With GFN1-xTB (tight binding), we obtain for ordered Si<sub>0.5</sub>Ge<sub>0.5</sub> (space group R3m, No. 160) (-1% (11-20) biaxial strain) a strain energy of 2.197 meV/atom and a half-trace of the in-plane stress tensor (compression negative) of -1.531 GPa.